DFT results

Rh in an interstitial position (Rhᵢ) in β-N₄Si₃ (charge +1, spin 1, about S6 symmetry, nucleus: Rh with 6 N at 2.46 Å and 6 Si at 2.81 Å, part of the defect and with the most spin) was studied in r²SCAN on HSE06 geometries (remark: transition-metal guests' couplings missed their lab check; the orbital term is left out, and may be large), where its Fermi contact hyperfine coupling of ¹⁰³Rh equals 88.8 MHz and its anisotropic ¹⁰³Rh hyperfine constant b (A∥ = a + 2b) equals 6.98 MHz.

Rh in an interstitial position (Rhᵢ) in 4H-CSi (4H polytype, charge +2, spin 1/2, about Cs symmetry, nucleus: Rh with 6 C at 2.16 to 2.32 Å and 5 Si at 2.16 to 2.63 Å, part of the defect and with the most spin) was studied in PBEsol on HSE06 geometries (remark: transition-metal guests' couplings missed their lab check; the orbital term is left out, and may be large), where its Fermi contact hyperfine coupling of ¹⁰³Rh equals 19.7 MHz and its anisotropic ¹⁰³Rh hyperfine constant b (A∥ = a + 2b) equals -16.1 MHz.